BiNaRb₂ (space group No. 194) by PET-MAD-S 1.6 (machine-learned potential) => lowest optical-branch frequency at the BZ center (negative for an imaginary mode) 30.54 1/cm
SnHgNa₂Cl₆ (space group No. 146) by PET-OMat-S (machine-learned potential) => lowest optical-branch frequency at the BZ center (negative for an imaginary mode) 46.49 1/cm
L12 uranium trialuminide, +2.25% uniaxial strain along [001] by HSEsol (remark: not the ground state; doubtful) => lowest optical-branch frequency at the BZ center (negative for an imaginary mode) 163.3 1/cm
ZrSiSe4 (space group I41/a) by SevenNet-l3i5 (machine-learned potential) => lowest optical-branch frequency at the BZ center (negative for an imaginary mode) 52.96 1/cm
C₁₆H₂₀S₂ (space group No. 2) by r²SCAN+D3(BJ) => lowest optical-branch frequency at the BZ center (negative for an imaginary mode) 48.49 1/cm
Al₂ZnSe₂S₂ (space group No. 81) by PET-OMat-S (machine-learned potential) => lowest optical-branch frequency at the BZ center (negative for an imaginary mode) 68.81 1/cm
Cd3Mg5Se4Te4 (space group R3m) by PET-OMat-S (machine-learned potential) => lowest optical-branch frequency at the BZ center (negative for an imaginary mode) 15.64 1/cm
FeMn₂Sr₃O₉ (space group No. 156) by MACE-MPA-0 (machine-learned potential) => lowest optical-branch frequency at the BZ center (negative for an imaginary mode) 29.08 1/cm